We ran r2SCAN on the nickel oxide Ni8O7 [Pmmm] and found that its net magnetic moment is 0.00 μB/atom.
When LiTlSiO4 [Pnma] is calculated with r2SCAN, the net magnetic moment is 0.00 μB/atom.
We ran r2SCAN on the manganese iridium boride MnIrB2 [Amm2] and found that its net magnetic moment is 0.83 μB/atom.
We ran r2SCAN on the gallium aluminum oxide GaAl3O6 [Ia-3] and found that its net magnetic moment is 0.00 μB/atom.